DFT results

lanthanum scandium aluminum oxide (La2ScAlO6) [C2/m], biaxially strained by -1.5% in the (100) plane
functional: MACE-MPA-0 (machine-learned potential)
V/N: 12.1 Å3/atom

lanthanum cadmium sulfide (La2CdS4) [Fd-3m]
functional: optB88-vdW
V/N: 29.4 Å3/atom